hydrogen-terminated Si(111) surface, reaction SnH4(g) + H* → SnH3* + H2(g) (exchange with a surface group; the molecule's Sn atom gives one of its own H atoms to the leaving group, and takes the surface's) at a surface Si atom, 1.15 nm² surface cell / r2SCAN+rVV10 / length of the new Sn-Si bond in the product: 2.58 Å / length of the new Sn-H bond in the product: 1.71 Å